DFT results

Q: What does PBE+D3(BJ) give for TaWS4 (P-6m2, #187) (at 1 GPa)?
A: The average DOS within approximately ±0.2 eV of the Fermi level is 0.387 states/eV per atom.